- CsUAgSe3 [Cmcm, No. 63]: HSE06 (remark: doubtful) calculated energy gap 1.93 eV
- In4S2Se3Te [Pm, No. 6], free-standing 2D crystal, 2-layer: HSE06+D3 calculated energy gap 0.47 eV
- Ru5Rh3Co4 [P3m1, No. 156]: PBEsol lattice constant a 2.649 Å, cell length c 24.76 Å
- La5NiTe2(100) surface [Pbam, No. 55], film thickness 4.0 Å: HISS calculated energy gap 0.00 eV
- Rb2ZrCl2I4(001) surface [C2/m, No. 12], film thickness 6.4 Å: r2SCAN surface energy γ 0.04 J m⁻²
- AuCu8, (101) surface slab, roughly 10 Å in thickness, a {311} face of the cubic parent, outermost copper substituted with silver: HSE06 DOS near EF (about ±0.2 eV) 0.233 states/eV per atom
- BaSrSb2O7 [Amm2, No. 38]: PBEsol formation energy per atom -2.10 eV/atom
- Co2AgCu(11-20) surface [R-3m, No. 166], film thickness 3.9 Å: EAM (force field) surface energy γ 1.64 J m⁻²
- SrW4O12 [Im-3m, No. 229], neutral interstitial W, 34-atom cell, chemical potentials of the pure elements: r²SCAN+SOC (remark: doubtful: it includes the strain energy of another functional's geometry) defect formation energy 5.69 eV
- ZrNbW2N4(11-20) surface [P-6m2, No. 187], film thickness 7.3 Å: HSE06 (remark: doubtful: it includes the strain energy of another functional's geometry) surface energy γ 2.16 J m⁻²
- MgAu2AgAl2(10-10) surface [P-3m1, No. 164], film thickness 11.6 Å: N12 (remark: doubtful: it includes the strain energy of another functional's geometry) surface energy γ 1.31 J m⁻²
- Co2ZnGe(110) surface [P4/mmm, No. 123], film thickness 6.0 Å: r2SCAN surface energy γ 1.49 J m⁻²
- FeZn(110) surface [P4/mmm, No. 123], film thickness 7.1 Å: LDA DOS near EF (about ±0.2 eV) 0.561 states/eV per atom, spin polarization ratio near the Fermi energy -40.70 %, largest local magnetic moment (spin contribution) 2.712 Bohr magnetons
- Ba3As(11-20) surface [R-3m, No. 166], film thickness 9.2 Å: r2SCAN work function Φ 2.26 eV
- Ag14MnAu [P-1, No. 2]: r2SCAN DOS near EF (about ±0.4 eV) 0.282 states/eV per atom, spin polarization ratio near the Fermi energy -10.66 %, largest local magnetic moment (spin contribution) 4.476 Bohr magnetons, excess enthalpy over a mechanical mixture of C2/m Ag7Au and C2/m Ag7Mn -10.71 meV atom⁻¹
- Sn4PbHgSe6 [C2/m, No. 12]: r2SCAN average distance between Sn and its 6 nearest neighbours 2.992 Å, average distance between Pb and its 6 nearest neighbours 3.053 Å
- GaTaO4 [C2/m], (001) surface, 12.8 Å film: PBEsol surface energy γ 0.52 J m⁻²
- Pd2AgZn [Fm-3m, No. 225], neutral antisite Ag on the Pd sublattice, simulation box of 32 atoms: PBEsol DOS near EF (about ±0.4 eV) 0.254 states/eV per atom
- Li2SrSe2(11-20) surface [P-3m1, No. 164], film thickness 8.6 Å: HSE12s calculated energy gap 3.53 eV
- Mn6Ge2P [P-62m, No. 189], neutral antisite Mn on the Ge sublattice, 27-atom cell, chemical potentials of the pure elements: MACE-MPA-0 (machine-learned potential) defect formation energy 1.58 eV
- Ge5Si7 [Pm, No. 6], substitutional As on the Ge site (site 1 of 5), 1 out of 10: r2SCAN substitution energy E_sub 0.63 eV
- cubic InAs [F-43m, No. 216], substitutional P on the In site, 1 out of 16: r2SCAN substitution energy E_sub 2.62 eV
- MgRh2Si [Cmcm, No. 63], neutral Mg-site vacancy, simulation box of 24 atoms: r2SCAN average nearest-neighbor outward relaxation at the defect site -0.020 Å, largest displacement of a host atom 0.092 Å
- BaMo3Te3(0001) surface [P6_3/m, No. 176], film thickness 9.1 Å: r2SCAN surface energy γ 0.71 J m⁻²
- NaScAs2O7 [C2, No. 5], substitutional Sn on the As site, 25% Sn-doped: DD-RSH-CAM calculated occupied-unoccupied gap 5.415 eV, total spin moment per cell 1 Bohr magnetons, largest local magnetic moment (spin contribution) 0.785 Bohr magnetons
- matlockite-type GdOCl: PBEsol volume 16.9 Å^3/atom
- ordered Sn0.25Ge0.75(010) surface [Pmm2, No. 25], d_slab = 13.7 Å, hydrogen termination: PBEsol work function Φ 4.26 eV
- AlPSiS [P3m1]: PET-OMat-S+D3(BJ) (machine-learned potential) (remark: without LO-TO splitting) top zone-centre optical mode 530 cm⁻¹
- CuSn2(001) surface [Pnma, No. 62], film thickness 5.9 Å: HSE06 calculated energy gap 0.00 eV
- ordered TiIn0.8Ga0.2 [P4/mmm, No. 123]: r2SCAN calculated energy gap 0.00 eV
- Ta2NbSbO10 [Pm, No. 6]: PBEsol (remark: doubtful) electron effective mass m* 1.19 m_0
- CaLaPtSi [Pm, No. 6]: vdW-DF3-opt1 calculated energy gap 0.00 eV